{"compound": "clean Si(111)-2×2 with adatoms", "system": "reaction SiH3Cl(g) → SiH3* + Cl* (dissociative adsorption; SiH3 goes to the Si rest atom and Cl to the Si adatom) at an adatom and the nearest rest atom (bare Si and bare Si), 1.54 nm² cell", "method": "RPBE//r²SCAN+rVV10", "remark": "r2SCAN+rVV10 missed its lab check on barriers", "activation energy from the adsorbed state [eV]": 0.17, "ΔE_TS (vs. separated reactants) [eV]": 0.33, "reverse barrier height [eV]": 1.83, "overall energy barrier (largest rise from any state to a subsequent one) [eV]": 0.33}
{"compound": "methylated amorphous SiO2 as a model for SiOCH, with 2.8 Si–CH3 nm⁻² and 1.4 OH nm⁻²", "system": "reaction OH* + aniline → NHPh* + H2O, surface cell area 1.45 nm²", "method": "optB88-vdW//r²SCAN+rVV10", "remark": "r2SCAN+rVV10 missed its lab check on barriers; one patch of a glass that a learned potential made; the slab may have a lower form", "activation barrier from the adsorbed state [eV]": 1.80, "saddle-point energy relative to the isolated reactants [eV]": 0.67}